Simulation summary

crystal	symmetry	theory	remark	alloy formation enthalpy from the P-1 parent compounds BSeS and BTeS [meV atom⁻¹]
B4TeSe3S4	P1	vdW-DF3-opt2	doubtful: it includes the strain energy of another functional's geometry	3.586